Simulation summary

| Compound | Symmetry | Theory | Result |
|---|---|---|---|
| CaYCuS3 | Pnma | r²SCAN | mean Bader charge (Ca) 1.54 e; mean Bader charge (Y) 2.00 e; mean Bader charge (Cu) 0.37 e; mean Bader charge (S) -1.30 e |
| Fe$_4$Er$_3$Ge$_4$ | Immm | r²SCAN | mean Bader charge (Er) 1.55 e; mean Bader charge (Fe) -0.02 e; mean Bader charge (Ge) -1.14 e |
| KNaOsCl6 | P312 | r2SCAN+rVV10 | mean Bader charge (K) 0.87 e; mean Bader charge (Na) 0.88 e; mean Bader charge (Os) 1.55 e; mean Bader charge (Cl) -0.55 e |
| KBeInI4 | P21/m | r2SCAN+rVV10 | mean Bader charge (K) 0.84 e; mean Bader charge (Be) 1.62 e; mean Bader charge (In) 0.69 e; mean Bader charge (I) -0.79 e |
| TiGa$_{10}$Sr$_3$O$_{20}$ | C2/m | r²SCAN | mean Bader charge (Sr) 1.68 e; mean Bader charge (Ga) 1.95 e; mean Bader charge (Ti) 2.37 e; mean Bader charge (O) -1.35 e |
| CsHgScSe3 | Cmcm | r2SCAN+rVV10 | mean Bader charge (Cs) 0.80 e; mean Bader charge (Hg) 0.24 e; mean Bader charge (Sc) 1.83 e; mean Bader charge (Se) -0.96 e |
| Cr$_3$HfGe$_2$ | P6$_3$/mmc | r²SCAN | mean Bader charge (Hf) 1.55 e; mean Bader charge (Cr) 0.34 e; mean Bader charge (Ge) -1.28 e |
| Ir$_2$BaAs$_2$ | C2/c | r²SCAN | mean Bader charge (Ba) 1.36 e; mean Bader charge (Ir) -0.62 e; mean Bader charge (As) -0.06 e |
| MoCrTlF$_6$ | C2/c | r2SCAN+U | mean Bader charge (Tl) 0.93 e; mean Bader charge (Cr) 1.60 e; mean Bader charge (Mo) 2.15 e; mean Bader charge (F) -0.78 e |
| C$_4$H$_{14}$N$_2$O$_6$S$_2$Zn | C2/c | r2SCAN+rVV10 | mean Bader charge (N) -1.19 e; mean Bader charge (H) 0.24 e; mean Bader charge (Zn) 1.38 e; mean Bader charge (C) 0.17 e; mean Bader charge (O) -1.37 e; mean Bader charge (S) 2.60 e |
| lanthanum tantalate (LaTaO$_4$) | P2$_1$/c | r²SCAN | mean Bader charge (La) 2.21 e; mean Bader charge (Ta) 3.04 e; mean Bader charge (O) -1.31 e |
| InZn$_2$Ca$_2$ | Cmmm | r²SCAN | mean Bader charge (Ca) 1.33 e; mean Bader charge (Zn) -0.74 e; mean Bader charge (In) -1.19 e |
| NbSeS | P6$_3$mc | r2SCAN+rVV10 | mean Bader charge (Nb) 1.63 e; mean Bader charge (Se) -0.72 e; mean Bader charge (S) -0.91 e |
| ZnAuPd$_2$Sc$_4$ | R$\bar{3}$m | r²SCAN | mean Bader charge (Sc) 1.58 e; mean Bader charge (Pd) -1.72 e; mean Bader charge (Au) -1.85 e; mean Bader charge (Zn) -1.05 e |
| GaK | Pnma | r²SCAN | mean Bader charge (K) 0.72 e; mean Bader charge (Ga) -0.72 e |
| MgCa$_2$O$_3$ | Immm | r²SCAN | mean Bader charge (Ca) 1.51 e; mean Bader charge (Mg) 1.74 e; mean Bader charge (O) -1.59 e |
| ZnSrGe | P6$_3$/mmc | r²SCAN | mean Bader charge (Sr) 1.40 e; mean Bader charge (Zn) -0.13 e; mean Bader charge (Ge) -1.27 e |
| V12PtSn3 | Pmmm | r²SCAN | mean Bader charge (V) 0.50 e; mean Bader charge (Pt) -2.26 e; mean Bader charge (Sn) -1.25 e |
| BiPt$_2$BaAs | P2$_1$/m | r²SCAN | mean Bader charge (Ba) 1.36 e; mean Bader charge (Pt) -0.76 e; mean Bader charge (Bi) 0.28 e; mean Bader charge (As) -0.11 e |
| Cs4AcPa3O12 | Im-3m | r²SCAN | mean Bader charge (Cs) 0.84 e; mean Bader charge (Ac) 2.33 e; mean Bader charge (Pa) 2.94 e; mean Bader charge (O) -1.21 e |
| C$_{13}$H$_{10}$BrClN$_2$PdS | P$\bar{1}$ | r2SCAN+rVV10 | mean Bader charge (N) -0.58 e; mean Bader charge (H) 0.08 e; mean Bader charge (Pd) 0.53 e; mean Bader charge (C) 0.04 e; mean Bader charge (S) 0.11 e; mean Bader charge (Br) -0.52 e |
| NbGa$_3$Ra$_3$Si$_2$O$_{14}$ | P321 | r²SCAN | mean Bader charge (Ra) 1.69 e; mean Bader charge (Ga) 1.97 e; mean Bader charge (Nb) 2.92 e; mean Bader charge (Si) 3.30 e; mean Bader charge (O) -1.47 e |
| CoFeZrSc | P4mm | r²SCAN | mean Bader charge (Sc) 1.43 e; mean Bader charge (Zr) 1.25 e; mean Bader charge (Fe) -1.33 e; mean Bader charge (Co) -1.35 e |
| C$_7$H$_9$BrClNO$_4$ | P$\bar{1}$ | r2SCAN+rVV10 | mean Bader charge (C) 0.03 e; mean Bader charge (H) 0.22 e; mean Bader charge (O) -1.06 e; mean Bader charge (N) -1.18 e; mean Bader charge (Br) -0.09 e; mean Bader charge (Cl) 3.35 e |